1. Zn2HgSeTe2 in P3m1: r²SCAN (remark: doubtful: the gap is so narrow that the bands may be crossed or inverted) calculated bandgap 0.08 eV